Computed values

[GGA-PBE] CrI2Cl, nanosheet: mean NN distance = 2.556 Å, out-of-plane distance between the outermost atoms = 3.400 Å, unit-cell parameter a = 6.553 Å, unit cell dimension b = 11.80 Å, mean separation ⟨d⟩ between chlorine and its 2 closest neighbors = 2.392 Å, mean separation ⟨d⟩ between iodine and its 2 closest neighbors = 2.725 Å